Simulation summary

HSE06 run on zinc-blende Ge0.5Si0.5, Mg_Si defect, neutral defect with 2 unpaired electrons, host modeled as ordered (remark: rough, as its electronic state depends on the k-points) finished: minimum principal value of the onsite force-constant tensor Φ_ii of the magnesium atom = 5.2 eV/Å², on-site force constant of Mg along the intermediate principal axis = 5.2 eV/Å², largest eigenvalue of the on-site force-constant matrix of Mg = 8.2 eV/Å²